HSE06 (relaxed in HSE06) + transition-state theory with r2SCAN prefactors predicts that H interstitial in an amorphous In-W mixed oxide (In:W = 5:1 by moles of metal) (averaged over sites) (remark: a learned potential made the glass; not checked against measurements; leaves out hops that are too fast for the theory, which lowers the mean) has a log10 of the proton hop rate (s⁻¹) to another O, lowest-barrier hop, charge state +1, 250 °C of 5.6 and a log10 of the proton hop rate (s⁻¹) to another O, lowest-barrier hop, charge state +1, 400 °C of 7.2. DD-PBE0 + transition-state theory with r2SCAN prefactors predicts that H interstitial in an amorphous In-W mixed oxide (In:W = 14:1 by moles of metal) (averaged over sites) (remark: a learned potential made the glass; not checked against measurements) has a log10 of the proton hop rate (s⁻¹) to another O, lowest-barrier hop, charge state +1, 100 °C of 5.8, a log10 of the proton hop rate (s⁻¹) to another O, lowest-barrier hop, charge state +1, 250 °C of 7.8 and a log10 of the proton hop rate (s⁻¹) to another O, lowest-barrier hop, charge state +1, 400 °C of 8.9. r2SCAN + transition-state theory gives interstitial Cl in amorphous In-Ga oxide (In:Ga = 1:2) (mean over sites) (remark: a learned potential made the glass; not checked against measurements; a lower hop is often missed; one hop doesn't show how mobile it is) a log10 of the Cl hopping rate in s⁻¹ over the lowest barrier, charge state -1, at 100 °C of -6.3, a log10 of the Cl hopping rate in s⁻¹ over the lowest barrier, charge state -1, at 250 °C of -0.8 and a log10 of the Cl hopping rate in s⁻¹ over the lowest barrier, charge state -1, at 400 °C of 2.3. r2SCAN + transition-state theory gives an O vacancy holding two H in amorphous In-Ga-Zn oxide (In:Ga:Zn = 3:2:1) (mean over sites) (remark: a learned potential made the glass; not checked against measurements; in r2SCAN it would probably ionise first at some sites) a log10 of the lowest-barrier hop rate per second, two H on metals → one H on metal + hydroxyl, charge 0, 100 °C of -1.9, a log10 of the lowest-barrier hop rate per second, two H on metals → one H on metal + hydroxyl, charge 0, 250 °C of 2.3 and a log10 of the lowest-barrier hop rate per second, two H on metals → one H on metal + hydroxyl, charge 0, 400 °C of 4.7.